compound, symmetry, case, theory, remark, energy relative to the Fm3̄m ordering [meV per atom]
strontium lead titanium oxide (SrPbTi₂O₆), P4/mmm, "P4/mmm site ordering, fraction of unlike pairs = 33%", PET-OMAD-S (machine-learned potential), -, 0.817
barium tin lead oxide (Ba₂SnPbO₆), P4/mmm, "P4/mmm site ordering, fraction of unlike pairs = 33%", PBE, -, 5.762
manganese palladium antimonide (MnPd₂Sb), P4/mmm, "P4/mmm site ordering, fraction of unlike pairs = 33%", PET-OMat-S (machine-learned potential), -, 64.22
V-Mn-Al compound VMn₂Al, P4₂/mmc, -, r2SCAN, doubtful: it includes the strain energy of another functional's geometry, 28.80
Rb2ScAgBr6, P4/mmm, P4/mmm order with 67% unlike pairs, HSE06, doubtful: it includes the strain energy of another functional's geometry, 23.73
strontium tin lead oxide (Sr₆SnPbO₂), P4/mmm, "P4/mmm site ordering, fraction of unlike pairs = 67%", optB88-vdW, doubtful: it includes the strain energy of another functional's geometry, -0.148
Cs2YAgCl6, P4/mmm, P4/mmm order with 67% unlike pairs, PBEsol, -, 27.48
cesium lithium lanthanum chloride (Cs₂LiLaCl₆), P4/mmm, "P4/mmm site ordering, fraction of unlike pairs = 33%", PBE, -, 64.25
lead hafnium niobium oxide (Pb₂HfNbO₆), P4/mmm, "P4/mmm site ordering, fraction of unlike pairs = 67%", optB88-vdW, doubtful: it includes the strain energy of another functional's geometry, -1.856
ordered W₀.₅Mo₀.₅O₃, P4/mmm, "P4/mmm site ordering, fraction of unlike pairs = 33%", r2SCAN, -, -0.956
Sr2ZrTiO6, P4/mmm, P4/mmm order with 33% unlike pairs, PBE0, doubtful: it includes the strain energy of another functional's geometry, 22.88
strontium titanium tin oxide (Sr₂TiSnO₆), P4/mmm, "P4/mmm site ordering, fraction of unlike pairs = 67%", PBE, doubtful: it includes the strain energy of another functional's geometry, 7.594
Li-Ag-Al compound LiAg₂Al, P4/mmm, "P4/mmm site ordering, fraction of unlike pairs = 67%", PET-MAD-S 1.6 (machine-learned potential), -, 20.78
Sr2HfTiO6, P4/mmm, P4/mmm order with 67% unlike pairs, PBEsol+U, doubtful: it includes the strain energy of another functional's geometry, 9.107
cesium silver yttrium bromide (Cs₂AgYBr₆), P4/mmm, "P4/mmm site ordering, fraction of unlike pairs = 33%", B3LYP, doubtful: it includes the strain energy of another functional's geometry, 39.22
manganese nickel silicide (MnNi₂Si), P4₂/mmc, -, PBE, not the ground state; doubtful: it includes the strain energy of another functional's geometry, 86.87
BaSrTi2O6, P4/mmm, P4/mmm order with 33% unlike pairs, LDA, doubtful: it includes the strain energy of another functional's geometry, -6.913
caesium silver antimony chloride (Cs₂AgSbCl₆), P4/mmm, "P4/mmm site ordering, fraction of unlike pairs = 33%", PBEsol+D3, doubtful: it includes the strain energy of another functional's geometry, 63.05
Ca₂TiSiO₆, P4/mmm, "P4/mmm site ordering, fraction of unlike pairs = 33%", PET-OMAD-S (machine-learned potential), -, 56.38
Ba₂FeTeO₆, P4/mmm, "P4/mmm site ordering, fraction of unlike pairs = 67%", BLYP+U, doubtful: it includes the strain energy of another functional's geometry, 38.01
barium zirconium tin oxide (Ba₂ZrSnO₆), P4/mmm, "P4/mmm site ordering, fraction of unlike pairs = 67%", PET-OMat-S (machine-learned potential), -, 6.326
Li2CaSi, Pm-3m, -, TPSS, doubtful: it includes the strain energy of another functional's geometry, 264.9
Li-Ag-Sn compound LiAg₂Sn, Pm3̄m, -, LAK, doubtful: it includes the strain energy of another functional's geometry, 67.33
BaCaTi2O6, P4/mmm, P4/mmm order with 33% unlike pairs, MACE-MPA-0+D3(BJ) (machine-learned potential), -, -18.25
Ba₂ScSbO₆, P4/mmm, "P4/mmm site ordering, fraction of unlike pairs = 33%", MACE-MPA-0 (machine-learned potential), -, 91.14
Ba2CuWO6, P4/mmm, P4/mmm order with 67% unlike pairs, PBE, doubtful: it includes the strain energy of another functional's geometry, 43.13
ordered Ba₀.₅Sr₀.₅HfO₃, P4/mmm, "P4/mmm site ordering, fraction of unlike pairs = 67%", PBE, -, -1.617
Pb2TiSnO6, P4/mmm, P4/mmm order with 33% unlike pairs, LDA, doubtful: it includes the strain energy of another functional's geometry, 13.24
dicesium sodium yttrium hexachloride (Cs₂NaYCl₆), P4/mmm, "P4/mmm site ordering, fraction of unlike pairs = 33%", r2SCAN, -, 76.92
ordered Ca₃Sn₀.₅Ge₀.₅O, P4/mmm, "P4/mmm site ordering, fraction of unlike pairs = 33%", PBE+D3, doubtful: it includes the strain energy of another functional's geometry, -2.396